Simulation summary

compound & symmetry & theory & formation energy [eV atom⁻¹] & measured \\
\hline
SrGeO2(OH)2 & Fdd2, #43 & r2SCAN & -1.98 & - \\
delafossite AgScO2 & - & r2SCAN & -2.51 & - \\
Hf3SiO8 & P-43m & r2SCAN & -3.56 & - \\
ordered W1.5Mo0.5N3 & P21, #4 & r2SCAN & -0.44 & - \\
Li2WO4-I & - & PBE0 & -2.30 & formation enthalpy = -1604 kJ/mol, or -2.375 eV/atom (trigonal) \\
K2Ba3Ag18 & R-3m, #166 & r²SCAN+rVV10 & -0.08 & - \\
Ba3ScPt2Zn2O3 & P4/nmm & r2SCAN & -1.93 & - \\
NaYP2S6 & C2, #5 & r²SCAN+rVV10 & -1.05 & - \\